Simulation summary

We ran r2SCAN on HSE06 geometries on a S–S defect pair (S_P–S_P) in GaP (gallium phosphide) (charge +1, spin 1/2, about C2v symmetry, nucleus: P with 4 Ga at 2.32 to 2.36 Å, 6.0 Å from the atom with the most spin, mean of 2 alike) (remark: this charge is never the stable one; the isotropic part lacks core polarization) and found that its isotropic ³¹P hyperfine coupling constant is 62.6 MHz and its ³¹P anisotropic hyperfine coupling constant b (A∥ = a + 2b) is 2.97 MHz.